First-principles data

crystal, space group, system, method, remark, saturation photocurrent per unit area [A/cm²]
zinc-blende AlP, -, -, "a photodiode's simulation (drift-diffusion, with HSE06's gap and AMSET on r2SCAN's bands)", "for evenly absorbed light, since the calculation absorbs none", 6639.8
IrP2, "P2_1/c, monoclinic", "wavelength: 630, thickness: 600, diameter: 10, bias: 0.5, gap: HSE06, bands: semilocal", "a photodiode's simulation (drift-diffusion, with HSE06's gap and AMSET on r2SCAN's bands)", "for evenly absorbed light, since the calculation absorbs none", 3593.3